Simulation summary

PBEsol+D3 run on CO₂-III [Cmce, #64], at 4 GPa finished: electron effective mass = 1.25 m₀
rVV10 run on CH₄N₂Te [Pnma, #62] finished: electron effective mass = 1.08 m₀
HLE16 run on AlPSnS [P3m1, #156] finished: electron effective mass = 0.32 m₀
r2SCAN+rVV10 run on NaCdF₃ [Pm-3m, #221] finished: electron effective mass = 0.49 m₀
PBEsol run on GeO₂ [I4/m, #87] finished: electron effective mass = 0.32 m₀
rev-vdW-DF2 run on CuC₂N₃ [Cmcm, #63], +2% uniaxial strain along [001] finished: electron effective mass = 0.38 m₀
PBEsol run on orthorhombic LaInO₃ [Pnma, #62], +1.2% biaxial strain in the (001) plane finished: electron effective mass = 0.47 m₀
HSE06+D3 run on C₁₆H₁₂N₈Se₂ [P-1, #2] (remark: doubtful) finished: electron effective mass = 5.10 m₀
r2SCAN run on Sc₆InGaAl₄N₁₂ [Cm, #8] (remark: doubtful: two programs disagree under PBEsol) finished: electron effective mass = 1.21 m₀
HSE06 run on Sr₃AsClBr₂ [P4/mmm, #123] finished: electron effective mass = 0.40 m₀
PBEsol run on Al4BAs5 [I-4m2], on the lattice of Al4BP5 finished: electron effective mass = 0.31 m₀
rev-vdW-DF2 run on BI₃ [P6₃/m, #176], at 6 GPa finished: electron effective mass = 0.69 m₀
TASK run on CaB2O3F2 [P31m], on the lattice of SrB2O3F2 (remark: doubtful) finished: electron effective mass = 5.04 m₀
mBJ run on SnGe₄Te₅ [Cm, #8], +1% uniaxial strain along [100] (remark: doubtful) finished: electron effective mass = 0.08 m₀
optB86b-vdW run on NaHSe [P2₁/m, #11], +1.5% shear strain between [001] and [010] finished: electron effective mass = 0.27 m₀
HISS run on Hg₃Zn₂STe₄ [R3m, #160] finished: electron effective mass = 0.07 m₀
HSE06 run on Ac₂O₃ [P-3m1, #164], -1% biaxial strain in the (0001) plane finished: electron effective mass = 0.31 m₀
PBEsol run on Cs2MnBr4 [I4/mmm] (remark: not the ground state; doubtful) finished: electron effective mass = 1.14 m₀
r2SCAN+D3(BJ) run on C₄H₄FN₃O [P2₁/c, #14], at 4 GPa (remark: doubtful) finished: electron effective mass = 3.21 m₀
GLLB-SC run on C₄H₆Cl₁₀Si₄ [P-1, #2] finished: electron effective mass = 1.07 m₀
LDA run on Rb₄ZrTiP₄ [I222, #23] finished: electron effective mass = 1.35 m₀
PBEsol run on GaSbSe3 [Cc] finished: electron effective mass = 0.39 m₀
r2SCAN run on Cs₄Au₂PAs [Amm2, #38] finished: electron effective mass = 0.42 m₀
PBEsol run on Al4GaAs5 [I-4] (remark: doubtful) finished: electron effective mass = 0.32 m₀